Compound & Symmetry & System & Method & Remark & Result \\
\hline
the gas-phase protolysis WF6 + CH3OH → W(CH3O)F5 + HF & - & - & ωB97M-V//ωB97X-D3(BJ) & this method missed its lab check on transition metals' reaction enthalpies & reaction enthalpy at 298 K -15.7 kJ/mol; Gibbs energy of reaction at 100 °C and 1 bar -17.5 kJ/mol; Gibbs energy of reaction at 200 °C and 1 bar -17.4 kJ/mol; Gibbs energy of reaction at 300 °C and 1 bar -17.3 kJ/mol; Gibbs energy of reaction at 400 °C and 1 bar -17.3 kJ/mol \\
oxygen vacancy with incorporated hydrogen near the interface between amorphous HfO2 and the amorphous In3GaZn2O8 beneath it & - & depth in a-In3GaZn2O8 = 2.9 Å, relative to interface 1 & HSE06 hybrid DFT & one site in one model & net spin moment (charge state +1) 0.00 μB; length of the H atom's shortest bond, to In (charge state +1) 1.834 Å; intrinsic atomic orbital (IAO) charge of the H atom (charge state +1) -0.23 e \\
In-site Cu complexed with added H near the boundary between amorphous Al2O3 and the (001) face of bixbyite In2O3 & - & at a depth of 3.7 Å from interface 1 in bixbyite In2O3 & HSE06 hybrid DFT & one site in one model & net spin moment (charge state +1) 0.00 μB \\
Cl-covered Ge(001)-2×1 & - & reaction GeH4(g) + Cl* → H* + GeH3Cl(g) (exchange with a surface group; the two bonds swap partners) at a surface Ge atom, 2.56 nm² cell & ωB97M-V//r²SCAN+rVV10 with a CCSD(T) cluster correction & not checked against measurements & adsorption energy before reaction (negative if bound) -0.15 eV; reaction energy (from the separated reactants to the separated products) -0.03 eV; reaction energy (from the separated reactants to the adsorbed products, before desorption) -0.40 eV; desorption energy of the gaseous product 0.37 eV \\
gas-phase negative ion formation via e⁻ + TaF3Cl → TaF2Cl + F⁻ & - & - & ωB97M-V//ωB97X-D3(BJ) & not checked against measurements & thermochemical threshold energy at 0 K 2.38 eV \\
second transition state in the aqueous cleavage of the Ge-Ge bond of GeF3-GeH3 (a cluster model of germanium) by water & - & 3 further explicit waters, in pure water, associative path; at this point: Ge-O forms & B3LYP-D4/C-PCM & - & Ge-Ge distance (bond to the leaving group) 2.442 Å; magnitude of the imaginary frequency 42 cm-1; Ge-O distance (forming bond) 2.561 Å; angle between the forming bond and the bond to the leaving group 81 degrees \\
a regular C-C bond near the interface of SiO2 on the polar faces of 4H-SiC (model 4) & - & 1.1 Å into the 4H-SiC from interface 1, the Si face, (0001), of 4H-SiC against SiO2, total charge 0, reaction: C-C + HCl → C-Cl + H-C & r2SCAN meta-GGA & one path at one site in one model; not checked against measurements & forward barrier 4.37 eV \\
bare Ru(0001) & - & dicarbonyl(cyclopentadienyl)(ethyl)ruthenium adsorbed on a full inhibitor layer of (dimethylamino)trimethylsilane (bound by SiMe3(NMe2) → SiC5H14N* + ½ H2; 1.9 per nm²), 1.57 nm² cell, gas at 10 Pa & transition-state theory on r²SCAN+rVV10 & not checked against measurements; with estimated vibrations & log10 of the equilibrium fractional coverage by the intact molecule, ignoring reactions (250 °C) -9.3 \\
gaseous AsH(CF3) & - & name: hydrido(trifluoromethyl)arsenic & CCSD(T)//ωB97X-D3(BJ) & not checked against measurements & vertical ionization energy 9.85 eV; adiabatic ionization energy (the cation is rearranged) 8.81 eV; vertical electron affinity 1.83 eV; adiabatic electron affinity 1.96 eV; anion vertical detachment energy 2.06 eV \\
reactant complex of the gas-phase protolysis Co(tmeda)Cl2 + HCOOH → Co(tmeda)(HCOO)Cl + HCl & - & quartet; tmeda: tetramethylethylenediamine & PBE0-D3(BJ)//ωB97X-D3(BJ) & not checked against measurements & enthalpy at 298 K relative to the separated reactants -53.7 kJ/mol \\
one Cl atom replacing one O atom in amorphous In-Ga-Zn oxide (In:Ga:Zn atomic ratio 4:2:3) & - & O site originally coordinated by three In at 2.07, 2.10 and 2.17 Å, Fermi level at the CBM, relative to ½Cl2 and ½O2 & HSE06 hybrid DFT & a learned potential made the glass; not checked against measurements; one site in one model & formation energy (charge +1) 1.12 eV \\
wurtzite Al0.67Sc0.33N with Ca on 8.33% of the cation sites and Si on 8.33% of the cation sites & - & stress-free, one quasi-random Al24Sc16Si4Ca4N48 cell & DFT-LDA & the same calculation in HSE06 missed its lab check & calculated band gap (counting any defect levels) 2.19 eV \\
(101) face of alpha-cristobalite SiO2 carrying 4.9 hydroxyls per square nanometre as single silanols & - & surface O atom (bonded to Si, and to Al of the adsorbate; 0.3 Å below the adsorbate-free surface's top heavy atom) beside the adsorbed product of the step O-H* + AlCl3 → O-AlCl2* + HCl, adsorption density 0.61 nm⁻² & PBEsol ΔSCF on r²SCAN+rVV10 geometries & its lab check passed, but had no case like this; the product may have lower forms & core-level O 1s binding energy (from the vacuum level of the adsorbate-free surface, calibrated to one measured line) 537.13 eV; core-level O 1s binding-energy shift (relative to the substrate's own line) -0.81 eV \\
isolated system of one neutral lithium atom and one neutral tantalum atom & - & lowest state identified, atoms colliding head-on, vs. initial relative kinetic energy & scalar-relativistic CCSD(T) & not checked against measurements & distance of closest approach (at 300 eV) 0.530 Å; distance of closest approach (at 1000 eV) 0.3467 Å; distance of closest approach (at 3000 eV) 0.2181 Å \\
gas-phase dissociative ionization e⁻ + HfCl3(acac) → HfCl2(acac) + Cl⁺ + 2 e⁻ & - & acac: acetylacetonato & PBE0-D3(BJ)//ωB97X-D3(BJ) & not checked against measurements & thermochemical threshold energy at 0 K 17.18 eV \\
gas-phase dissociative electron attachment e⁻ + W(O)Me2 → W(O)Me + CH3⁻ & - & - & ωB97M-V//ωB97X-D3(BJ) & not checked against measurements; a ground state's spin is unsure & thermochemical threshold energy at 0 K 3.26 eV \\
acid attack by aqueous H3O⁺ on Si(OH)3-OH that hydrolyzes its Si-O bond & - & 1 M etchant, 3 more waters treated explicitly, associative channel & ωB97M-V/SMD//B3LYP-D4 & this method missed its lab check; probably too high, as the hydronium must stay beside the bond & gas-phase electronic part of the Gibbs energy barrier at 25 °C -49.2 kJ/mol; continuum solvation part of the Gibbs energy barrier at 25 °C 53.2 kJ/mol; zero-point part of the Gibbs energy barrier at 25 °C 8.0 kJ/mol; thermal enthalpy part of the Gibbs energy barrier at 25 °C -5.1 kJ/mol; entropic (-TΔS) part of the Gibbs energy barrier at 25 °C 60.3 kJ/mol \\
beta-trisilicon tetranitride & - & Bi-on-Si substitution, charge -1, atom: N with 2 Si at 1.62 Å, 1.8 Å from the defect & HSE06 ΔSCF on r²SCAN geometries & such values missed their lab check & core-level N 1s binding-energy shift (relative to the same site in the perfect crystal) -3.12 eV; core-level N 1s binding-energy shift (relative to the mean over N's sites in the perfect crystal) -3.43 eV \\
pristine (-111) facet of m-HfO2 & - & Cl atom (bonded to O of the surface) of reacted Cl2 (split into Cl (on O) and Cl (on Hf)), adsorption density 0.76 nm⁻² & r²SCAN ΔSCF on r²SCAN+rVV10 geometries & not checked against measurements; other products may be lower & initial-state part of the Cl 2p3/2 shift (relative to Cl bonded to Cl in gaseous Cl2) 0.06 eV \\
reaction MoF6(g) + 7/2 SiH3N(CH3)2(g) → MoSi2(s) + 3/2 SiF4(g) + 7/2 HN(CH3)2(g) + 7/2 H2(g) & - & - & ωB97M-V with measured sublimation enthalpies and rev-vdW-DF2's formation energy of the solid & this method missed its lab check & reaction enthalpy at 298 K -9.19 eV \\
diamond cubic elemental silicon & Fd-3m & substitutional Cr impurity, lowest-energy configuration for each charge state & HSE06 hybrid DFT & - & change in formation energy at a hydrostatic volume change of -1.5% (charge 0) 46 meV; change in formation energy at a hydrostatic volume change of +1.5% (charge 0) -47 meV; change in formation energy at -2% biaxial strain in the (001) plane in the most favourable orientation (charge 0) 46 meV; change in formation energy at +2% biaxial strain in the (001) plane in the most favourable orientation (charge 0) -104 meV; change in formation energy at -1% strain under uniaxial stress along [110] in the most favourable orientation (charge 0) 14 meV; change in formation energy at +1% strain under uniaxial stress along [110] in the most favourable orientation (charge 0) -22 meV \\
low-density non-crystalline InGaZnO4 (mass density 4.75 g/cm³) & - & O atom (bonded to 1 In, 1 Ga and 1 Zn; 3.49 Å from the defect) at interstitial H (charge +1; as a hydroxyl; nearest metals Ga at 2.4 Å, Ga at 2.6 Å, Zn at 2.7 Å, Zn at 2.9 Å and In at 3.2 Å) & r2SCAN meta-GGA & not checked against measurements; a learned potential made the glass; without the cell's charged background, about 0.2 eV higher per unit of positive charge; with the core hole its sign may differ & initial-state O 1s binding-energy shift (relative to its element's mean in the defect-free film) 0.47 eV; initial-state O 1s binding-energy shift (relative to the same atom without the defect) 0.13 eV \\
CH-precovered Ir(111) (7.8 CH per nm²) with adsorbed H2 & - & lateral cell area: 1.03 nm² & rev-vdW-DF2 & this method missed its lab check on clean surfaces & adsorption energy (negative if bound) -0.13 eV; change in adsorption energy from the clean surface (positive if weaker) -0.08 eV \\
tungsten silicide & - & surface step with line direction [1-10] on the (110) plane, C11b structure, unreconstructed, one layer high, from the vicinal (1 1 -1) surface with terraces 7.8 Å wide, lowest-energy edge termination in PBEsol at midway chemical potentials, whose least coordinated atom is Si with 5 neighbours, with 1 more Si atom per period than the crystal and its terraces would have, for the Si atom with 7 neighbours within 3.13 Å & DFT (PBEsol) & - & outward displacement from the bulk site (normal to the vicinal surface) -0.05 Å; mean change in its bond lengths from the bulk -1.5 % \\
wurtzite Al0.75Sc0.25N with O on 6.25% of the anion sites and compensating vacancies on 2.08% of the cation sites & - & (0001) film at 0% biaxial strain, one quasi-random Al35Sc12N45O3 cell & r²SCAN+rVV10 & - & mean Born effective charge of Al (perpendicular to c) 2.61 e; mean Born effective charge of Al (along c) 2.71 e; mean Born effective charge of Sc (perpendicular to c) 3.01 e; mean Born effective charge of Sc (along c) 3.26 e; mean Born effective charge of N (perpendicular to c) -2.69 e; mean Born effective charge of N (along c) -2.79 e \\
monoclinic (P21/c) Hf0.5Zr0.5O2 with Ti on 3.12% of the cation sites & - & stress-free, one quasi-random Zr16Hf15TiO64 cell & r²SCAN+rVV10 & - & effective coordination number of Ti 5.8; mean bond length of Ti 2.016 Å; effective coordination number of Hf 6.8; mean bond length of Hf 2.128 Å; effective coordination number of Zr 6.7; mean bond length of Zr 2.139 Å \\
removal of one chlorine atom from an isolated WHCl3 molecule to leave WHCl2 & - & - & CCSD(T)//ωB97X-D3(BJ) & not checked against measurements & bond dissociation energy at 0 K 4.23 eV \\
Ni12SrB6 & R-3m & r2SCAN-relaxed structure & HSE06 hybrid DFT & - & product ρλ of resistivity and mean free path (constant mean free path, along a) 15.2 ×10⁻¹⁶ Ω m²; product ρλ of resistivity and mean free path (constant mean free path, along c) 15.6 ×10⁻¹⁶ Ω m²; product ρλ of resistivity and mean free path (constant mean free path, from the conductivity's mean over directions) 15.4 ×10⁻¹⁶ Ω m² \\
a single Al adatom on bare NiAl(110) & - & unreacted with the surface & r²SCAN+rVV10 & this method missed its lab check & binding energy against the free atom (positive if bound) 3.46 eV \\
gaseous Hf(NMe2)(OMe)⁻ & - & doublet, anion of: (dimethylamido)(methoxo)hafnium & ωB97X-D3(BJ) & more diffuse functions might bind the anion more & Hf-N distance 2.092 Å; Hf-O distance 1.967 Å; N-Hf-O angle 142 degrees \\
dissociative attachment process e + TaCl4(OH) → Cl + TaCl3(OH)⁻ in the gas phase & - & - & PBE0-D3(BJ)//ωB97X-D3(BJ) & not checked against measurements & thermochemical threshold energy at 0 K 2.39 eV \\
the gas-phase dissociative ionization e⁻ + AsH2(OMe) → AsH2⁺ + OCH3 + 2 e⁻ & - & - & r²SCAN-D4//ωB97X-D3(BJ) & not checked against measurements & thermochemical threshold energy at 0 K 12.26 eV \\